Calculated properties

According to DFT-r2SCAN, GaSb in F-43m (in shear on (111) along [1-10], other stresses relaxed) has a shear component of the Cauchy stress at an imposed shear strain of 21% of 4.52 GPa, a shear component of the Cauchy stress at an imposed shear strain of 24.5% of 4.71 GPa, a shear component of the Cauchy stress at an imposed shear strain of 28% of 4.77 GPa, a shear component of the Cauchy stress at an imposed shear strain of 31.5% of 4.69 GPa and a shear component of the Cauchy stress at an imposed shear strain of 35% of 4.49 GPa.
At the r2SCAN+rVV10 level, one H2 molecule in a-ZnSnO₃ (lowest-energy site in one cell, centered 2.29 Å from the nearest atom of the pristine glass, shortest contact H–O 2.16 Å) (remark: not checked against measurements; a learned potential made the glass; for the intact gas, which may also react with the glass; a lower site may be missing) shows a ΔE_sol (free gas → dissolved state, negative if exothermic) of 0.36 eV and an E_sol(with ZPE) − E_sol(without ZPE) of 0.15 eV.
According to optB88-vdW//rev-vdW-DF2, the reaction Ti(CH3)(NH2)Cp2* → Ti(CH3)Cp2* + NH2* on N/Ti-terminated TiN(100) (remark: this method puts whole depositions too far uphill) has a reaction energy with each species adsorbed separately of 0.00 eV.
At the rev-vdW-DF2 on r2SCAN+rVV10 geometries level, the reaction Ta-N + H2 → Ta-H + H-N of one molecule with one Ta-N bond in a-Ta₃N₅ (one typical site with d(Ta–N) = 2.15 Å, CN(attacked Ta) = 6 N, CN(leaving N) = 4 Ta, ∠Ta–N–Ta = 77°, 103° and 163° to this bond) (remark: not checked against measurements; a learned potential made the glass; other bonds change too; the search is unsure in glasses with a metal) shows a reactant complex energy with respect to the isolated molecule and the empty glass of 1.65 eV.
At the r2SCAN on PBEsol geometries level, a-Ir₃₀Ta₄₅N₂₅ (melt-quench model) (remark: a learned potential made the glass) shows an Ir share of the Fermi-level PDOS (approx.) of 38 %, a Ta share of the Fermi-level PDOS (approx.) of 58 % and a N share of the Fermi-level PDOS (approx.) of 4 %.
At the r2SCAN-D4//ωB97X-D3(BJ) level, the gas-phase dissociation TeCl(NHtBu) → Te(NHtBu) + Cl (remark: not checked against measurements) shows a bond dissociation energy D_0 of 2.77 eV.
According to LAK on r2SCAN geometries, an O atom (bonded to 2 Ga and 1 Zn; 1.69 Å from the defect) at an O vacancy (charge 0; the missing O was bonded to 2 Ga and 1 Zn; nearest metals Zn at 1.5 Å, Ga at 1.8 Å, Ga at 2.1 Å, Zn at 3.1 Å and Zn at 3.3 Å) in amorphous InGaZnO_x (In/Ga/Zn molar ratio 1/1/2) (remark: such values missed their lab check; a learned potential made the glass; includes a lasting rearrangement of the glass) has a ¹⁷O C_Q of 4.47 MHz.
According to HISS, the B_{C}–Vac_{C} center in 4H-SiC (C_k–C_k site pair, M(q = +1) = 0 μ_B, M(q = 0) = 1 μ_B) (remark: the carrier changes its orbital on the way; such barriers missed their lab check, and real ones can be far lower) has a non-radiative electron-capture barrier by Marcus theory, starting from charge state +1 of 0.18 eV, a classical hole trapping barrier from configuration-coordinate potential energy curves, defect charge 0 before capture of 1.08 eV and a Marcus barrier for valence-band hole capture by the 0 charge state of 0.99 eV.
At the PBE0-D3(BJ) on r2SCAN+rVV10 geometries level, the reaction Si-H + NH3 → Si-NH2 + H2 of one molecule with one Si-H bond in silicon-rich hydrogenated amorphous silicon nitride (SiN:H) with 13% H (modelled as Si52N56H16) (at one 1.48 Å bond picked as typical, with the attacked Si bonded to H at 1.48, N at 1.75, N at 1.76 and Si at 2.25 Å, and the leaving H to 1 Si) (remark: the glass is a bond-switching model) shows a calculated zone-centre energy gap of the cell prior to the molecule's arrival of 4.09 eV, a calculated Γ-point band gap of the supercell in the pre-reaction complex of 4.09 eV, a calculated transition-state band gap at Γ of 4.05 eV and a calculated Γ-point band gap of the product supercell of 4.14 eV.
According to LAK on r2SCAN geometries, a Zn atom (neighbours O at 1.90, 2.02 and 2.27 Å; H at 1.62 Å; nearest metal Ga at 2.82 Å; 1.62 Å from the defect) at an O vacancy with one H 2.4 Å away (charge 0; as H on metal; the missing O was bonded to 1 Ga and 2 Zn; the metals nearest to the vacant site are Zn at 1.6 Å, Ga at 1.8 Å, Ga at 2.7 Å, Zn at 2.9 Å and Zn at 3.4 Å) in amorphous InGaZnO_x (In/Ga/Zn molar ratio 1/3/6) (remark: not checked against measurements; a learned potential made the glass; the isotropic part lacks core polarization; this form is never the stable one in HSE06) has a ⁶⁷Zn isotropic hf coupling of 18.1 MHz, a smallest-magnitude principal value of the ⁶⁷Zn hyperfine tensor of 16.9 MHz, a ⁶⁷Zn hyperfine tensor eigenvalue of second-largest magnitude of 17.4 MHz and a principal ⁶⁷Zn HFCC (largest in magnitude) of 19.9 MHz.
At the DFT-PBEsol level, Moᵢ in Si₂N₂O in Cmc2₁ (in the lowest-energy configuration along its migration path) (remark: a rival form or path lies close; not checked against measurements) shows a relaxation volume of the defect with charge +2, electron chemical potential at the VBM of -4.9 Å3 and a defect relaxation volume in charge state +2 at EF = E_CBM of 15.9 Å3.
According to PBEsol ΔSCF on r2SCAN+rVV10 geometries, an O atom (bonded to Ru) of intact adsorbed RuO4 on bare GaAs(110) (coverage 0.74 per nm²) (remark: its lab check passed, but had no case like this; partly dissociated, with a bond stretched by over 18%; a bond of the surface opens; less sure, as electrons probably drifted into a level that the hole pulls down) has an O 1s binding energy (referenced to the vacuum level of the adsorbate-free surface, calibrated to one measured line) of 535.53 eV.
According to ωB97M-V//r2SCAN+rVV10, the ligand transfer F* + AlH(CH3)2 → H* + AlF(CH3)2, which hands H to a top Zr atom (originally bonded to 5 F and 3 O) on fluorinated (-111)-oriented slab of monoclinic ZrO₂ with 18.0 × 10¹⁴ fluorine atoms per cm² (1.33 nm² surface cell) (remark: r2SCAN+rVV10 missed its lab check on barriers; a higher saddle may lie on the way; a lower path may exist; the product has a lower form; the saddle may be that of another motion; the starting site has a lower form; the surface is metastable, as it has a lower form) has an overall barrier including desorption (largest rise from any state to a later one) of 2.51 eV.
At the DFT-r2SCAN level, an O atom (neighbours In at 2.09 Å (which has 4 O), In at 2.11 Å (6 O), In at 2.14 Å (5 O); 2.74 Å from the defect) at interstitial H (charge -1; as H on metal; nearest metals In at 1.7 Å, In at 2.0 Å, In at 3.1 Å, In at 3.5 Å and Ga at 3.7 Å) in amorphous In-Ga-Zn oxide (In:Ga:Zn = 10:1:1) (remark: not checked against measurements; a learned potential made the glass; usually not the lowest form at this charge; without the cell's charged background, about 0.2 eV higher per unit of positive charge; with the core hole its sign may differ) shows an initial-state oxygen 1s core-electron binding energy minus its mean value in the film without defects of -0.33 eV and an initial-state ΔBE(O 1s) vs. the same atom without the defect of -0.43 eV.
According to PBE0-D3(BJ)/SMD//B3LYP-D4, the aqueous cleavage of the Si-O bond of Si(OSiH3)(CH3)2-OSiH3 (a cluster model of a low-k organosilicate) by H2PO4⁻ (3 further explicit waters, etchant at 1 mol/L, associative path) (remark: this method missed its lab check; no saddle was found, so a constrained structure stands in for it; in ωB97M-V/SMD it lies below a neighboring minimum, so is no barrier from that side) has a Gibbs free energy of the first transition state (Si-O bond formation) relative to the separated reactants at 25 °C of 70.0 kJ/mol.
According to rev-vdW-DF2, an ordered monolayer of the thiol C7H8S (R-SH → RS* + ½ H2, R = benzyl) on bare Al(111) (4.84 molecules per nm², 2 per cell) (remark: not checked against measurements) has a bare-substrate work function of 4.27 eV.
According to DFT-r2SCAN, Y dissolved in tantalum nitride Ta₂N in P-31m (chemical potentials bounded by the elemental phases or spontaneous vacancy formation, competing compounds not considered) (remark: this method missed its lab check) has an activation energy for Ta-vacancy-mediated diffusion at equilibrium under Ta-rich conditions, referenced to the most stable site of 6.15 eV and an equilibrium activation energy for diffusion by the Ta vacancy mechanism, relative to its most stable site (N-rich limit) of 4.61 eV.
According to DFT-r2SCAN, a Zn atom (bonded to 4 O; 2.68 Å from the defect) at interstitial H (charge +1; as a hydroxyl; nearest metals Ga at 2.4 Å, Zn at 2.4 Å, Zn at 2.7 Å, In at 3.0 Å and In at 3.2 Å) in amorphous InGaZnO_x (In/Ga/Zn molar ratio 3/1/1) (remark: such values missed their lab check; a learned potential made the glass; the sign means little, as η is near 1) has a ⁶⁷Zn NMR quadrupolar coupling parameter C_Q of -27.6 MHz and a quadrupole asymmetry parameter η of 0.91.
At the DFT-r2SCAN level, a C vacancy near the interface of nitrided SiO₂ on the polar faces of 4H-SiC (3.2 Å into the 4H-SiC from interface 2, the C face, (000-1), of 4H-SiC against nitrided SiO2, at a site bonded to 4 Si) (remark: one site in one model; includes a wider rearrangement of the stack; the carrier is trapped on other atoms nearby; involves a charge that breaks a bond of the interface's own; the same calculation in HSE06 missed its lab check) shows a trap energy ET − EV for the +1/0 transition, with EV of 4H-SiC of 0.90 eV and a trap energy ET − EV for the 0/-1 transition, with EV of 4H-SiC of 2.07 eV.
At the r2SCAN ΔSCF on r2SCAN+rVV10 geometries level, a C atom (in C2H5; bonded to 3 H and C) of the adsorbed product of the step ZnEt* → Zn* + Et* (earlier: ZnEt2 dissociates at its bond to Et) on bare Co(0001) (coverage 1.19 per nm²) (remark: its lab check passed, but had no case like this; the product may have lower forms) shows a C 1s binding energy (referenced to the Fermi level, calibrated to one measured line) of 284.62 eV.
According to LAK on r2SCAN geometries, an O atom (bonded to 2 Ga and 1 Zn at 1.82 to 2.05 Å) in amorphous Ga-Zn oxide (Ga:Zn = 2:1) (defect-free, quenched sample 6) (remark: such values missed their lab check; a learned potential made the glass) has a ¹⁷O C_Q of -4.58 MHz.
According to DFT-r2SCAN, V-doped 4H-SiC (P6₃mc, 1.3×10²¹ cm⁻³, 2.78% of Si sites substituted) (neutral dopant in a periodic supercell, quasi-cubic site with 4 C neighbors, undoped r2SCAN lattice parameters, Cs site symmetry, without SOC) (remark: not checked against measurements; another form is close in energy, and other methods may prefer it) has a V character of the CBM of 31 % and a spin splitting at the bottom of the conduction band (E_minority − E_majority) of 0.054 eV.
According to r2SCAN+rVV10, the reaction N2H4(g) + H* → N2H3* + H2(g) (exchange with a surface group; the molecule's H atom bonds to the surface group's H atom, and the rest of the molecule stays on the surface) at a surface Al atom on otherwise clean AlN(10-10) surface (1.23 nm² supercell) (remark: the saddle covers only a later part of the step; the saddle may be that of another motion) has a vibrational zero-point contribution to the energy barrier from the adsorbed state of -0.14 eV and a vibrational zero-point contribution to the saddle-point energy relative to the reactants at infinite separation of -0.07 eV.
According to r2SCAN with semicore states, an O atom (bonded to 2 In and 2 Ga at 1.87 to 2.36 Å) in In-Ga-O in the amorphous phase (In:Ga at. ratio 1:2) (quenched, defect-free, sample ID 7) (remark: such values missed their lab check; a learned potential made the glass) has a ¹⁷O C_Q of 2.38 MHz.